Gd,Ta co-doped antipolar orthorhombic Pbca Hf<sub>0.5</sub>Zr<sub>0.5</sub>O<sub>2</sub> with 12.5% Gd and 12.5% Ta on the cation sites, fully relaxed, single Hf<sub>12</sub>Zr<sub>12</sub>Gd<sub>4</sub>Ta<sub>4</sub>O<sub>64</sub> SQS by HSE06 on r²SCAN+rVV10 geometries (remark: not checked against measurements) => relative energy with respect to the ferroelectric Pca2_1 phase -5.9 meV per formula unit
t-phase HfO<sub>2</sub> (space group P42/nmc) with 12.5 cation% Sn, fully relaxed, single Hf<sub>28</sub>Sn<sub>4</sub>O<sub>64</sub> SQS by r2SCAN (remark: the same calculation in r2SCAN+rVV10 missed its lab check; the tetragonal cell is distorted, and is tetragonal only on average) => relative energy with respect to the ferroelectric Pca2_1 phase 58.3 meV per formula unit
antipolar orthorhombic (Pbca) Hf0.5Zr0.5O2 with Gd on 18.8% of the cation sites and compensating vacancies on 4.69% of the O sites, stress-free, one quasi-random Hf13Zr13Gd6O61 cell by HSE06 on r²SCAN+rVV10 geometries (remark: not checked against measurements; the polar phase is strongly distorted; a more distorted form of the stress-free polar phase is lower; the antipolar phase is strongly distorted; a more distorted form of the stress-free antipolar phase is lower) => relative energy with respect to the ferroelectric Pca2_1 phase -27.5 meV per formula unit
Pbcn-phase HfO<sub>2</sub> supercell with 3.12 Y and 3.12 Gd substituents per 100 cation sites and 1.56 charge-compensating vacancies per 100 O sites, fully relaxed, single Hf<sub>30</sub>YGdO<sub>63</sub> SQS by HSE06 on r²SCAN+rVV10 geometries (remark: not checked against measurements) => relative energy with respect to the ferroelectric Pca2_1 phase 28.7 meV per formula unit
Sm:HfO<sub>2</sub> in the antipolar Pbca phase, 6.25 cation% Sm, with compensating V_O on 1.56% of O sites, fully relaxed, single Hf<sub>30</sub>Sm<sub>2</sub>O<sub>63</sub> SQS by r²SCAN+rVV10 (remark: not checked against measurements) => relative energy with respect to the ferroelectric Pca2_1 phase -14.2 meV per formula unit
Lu:ZrO<sub>2</sub> in the antipolar Pbca phase, 12.5 cation% Lu, with compensating V_O on 3.12% of O sites, fully relaxed, single Zr<sub>28</sub>Lu<sub>4</sub>O<sub>62</sub> SQS by PBEsol (remark: not checked against measurements) => relative energy with respect to the ferroelectric Pca2_1 phase -10.1 meV per formula unit
HfO<sub>2</sub> (Pbcn, SG 60) with lead at 3.12% of cation sites, charge neutrality being kept by oxygen vacancies at 1.56% of oxygen sites, fully relaxed, single Hf<sub>31</sub>PbO<sub>63</sub> SQS by HSE06 on r²SCAN+rVV10 geometries (remark: not checked against measurements) => relative energy with respect to the ferroelectric Pca2_1 phase 4.4 meV per formula unit
tetragonal (P42/nmc) ZrO2 with Bi on 6.25% of the cation sites and compensating vacancies on 1.56% of the O sites, stress-free, one quasi-random Zr30Bi2O63 cell by r²SCAN+rVV10 (remark: this method missed its lab check) => relative energy with respect to the ferroelectric Pca2_1 phase 9.8 meV per formula unit